First-principles data

- Nb2PS [P-6m2]: DFT (r2SCAN) (remark: the crystal is unstable) energy liberated by reaction with solid Al 0.88 eV per Al atom
- P6/mmm YSi₂(101̄1)/Fm3̄m NaBr(100): r²SCAN+rVV10 with HSE06 band edges (remark: this method failed a lab check: a barrier's change between two metals on one substrate) electron injection barrier 2.03 eV, hole injection barrier 3.31 eV
- C2/c CaAl₄O₇(111̄)/C2 BaTi₂O₅(001) interface: r²SCAN+rVV10 with HSE06 band edges valence band offset (CaAl₄O₇ relative to BaTi₂O₅) -0.524 eV, conduction band offset (CaAl₄O₇ relative to BaTi₂O₅) 1.79 eV
- Fm3̄m Pt(110)/C2/m Ga₂O₃(100): r²SCAN+rVV10 with HSE06 band edges (remark: this method failed a lab check: a barrier's change between two metals on one substrate) electron injection barrier 0.772 eV, hole injection barrier 3.40 eV [lab value: Pt on Ga2O3 (β): Schottky barrier for electrons 1.58 eV (single crystal, (010) face, 300 K, internal photoemission)]
- P6₃mc CdS(101̄0)/F4̄3m SiC(100) junction: r²SCAN+rVV10 shortest interfacial contact distance 1.78 Å
- interface of GaAs with AlAs, strained to GaAs (001): HSE06 with spin–orbit coupling conduction band offset (AlAs relative to GaAs) 0.0801 eV, valence band offset (GaAs relative to AlAs) 0.587 eV, calculated E_g(GaAs) 1.30 eV, calculated E_g(AlAs) 1.97 eV [lab value: the interface of GaAs with AlAs: conduction band offset 0.29 eV (AlAs's edge is the higher, 300 K), valence band offset 0.5 eV (GaAs's edge is the higher)]
- I4₁/amd WB(112)/I4̄ Ni₃P(100) junction: r²SCAN+rVV10 work of interfacial separation 4.43 J/m^2, shortest interfacial contact distance 1.98 Å, contact potential difference Φ(WB) − Φ(Ni₃P) -0.00542 eV
- Fm3̄m NaCl(100)/Pa3̄ FeS₂(100) junction: r²SCAN+rVV10 work of interfacial separation 0.509 J/m^2, shortest interfacial contact distance 2.85 Å, interface dipole -0.687 eV